Within a study of an altermagnet's splitting in HSE06 (with r2SCAN+U's k-mesh correction), FeVO4 (Cc) (remark: from a coarse k-mesh) is found to have a HSE06 mean altermagnetic band splitting of 0.104 eV.